DFT results

Compound & Space group & System & Method & Remark & Result \\
\hline
nickel selenide (NiSe) & - & 2D form & PBEsol & - & density of states within about 0.2 eV of the Fermi energy 1.363 states/eV per atom; spin polarization near the Fermi level -27.79 %; highest spin moment of any atom 0.585 Bohr magnetons \\
hexagonal Ga2La & P6/mmm & - & r2SCAN & - & density of states within about 0.2 eV of the Fermi energy 0.460 states/eV per atom; mean carrier speed at the Fermi energy 5.218 10⁵ m/s \\
marcasite-type nickel diarsenide & - & - & PBE & - & density of states within about 0.2 eV of the Fermi energy 0.426 states/eV per atom \\
trigonal Nb2ZrN3 & P-3m1 & at p = 6 GPa & PBEsol & - & density of states within about 0.2 eV of the Fermi energy 0.394 states/eV per atom \\
monoclinic PtTiS2Se2 & C2/m & - & r2SCAN+rVV10 & doubtful & density of states within about 0.2 eV of the Fermi energy 0.090 states/eV per atom \\
rhombohedral Si5C4Ge & R3m & - & r2SCAN+rVV10 & - & density of states within about 0.2 eV of the Fermi energy 0.203 states/eV per atom \\
Pt5Rh3 & I4/mmm & +1% biaxial strain in the (001) plane & r2SCAN & - & density of states within about 0.2 eV of the Fermi energy 1.726 states/eV per atom; ΔE vs. the undeformed cell 2.866 meV per atom; average in-plane stress (tensile positive) 3.118 GPa \\
orthorhombic Si7C & Amm2 & (001)-plane biaxial strain: -3.6% & GFN1-xTB (tight binding) & - & density of states within about 0.2 eV of the Fermi energy 0.155 states/eV per atom; ΔE vs. the undeformed cell 23.39 meV per atom; average in-plane stress (tensile positive) -5.589 GPa \\
trigonal MoTaN2 & P3m1 & -1% [0001] uniaxial strain & PBEsol & - & density of states within about 0.2 eV of the Fermi energy 0.315 states/eV per atom; ΔE vs. the undeformed cell 2.193 meV per atom; uniaxial normal stress (compression negative) -6.652 GPa \\
orthorhombic Sn2Cu3Ni3 & Pmm2 & +1% [001] uniaxial strain, lateral dimensions fixed & PBE & - & density of states within about 0.2 eV of the Fermi energy 0.532 states/eV per atom \\
trigonal Hf2Se3Te & P3m1 & same cell size and shape as Pt2Se3Te & PBE+D3(BJ) & - & density of states within about 0.2 eV of the Fermi energy 0.240 states/eV per atom; direction-averaged ωp 2.607 eV; ab-plane unscreened plasma frequency 3.032 eV; ⟨ρλ⟩ (orientational average) 37.64 10⁻¹⁶ Ω m²; (ρλ)_ab 28.65 10⁻¹⁶ Ω m² \\
tetragonal Nb2Ta2CN3 & P4/mmm & - & PBE & - & density of states within about 0.2 eV of the Fermi energy 0.479 states/eV per atom \\